Computed values

HSE06 hybrid DFT gives SnCa2Te3 [P-3m1] a cell volume per atom of 33 Å³/atom.

PET-OMat-S (machine-learned potential) gives CuAu-ordered AlGaN2 [P-4m2] (at 3 GPa) a cell volume per atom of 11 Å³/atom.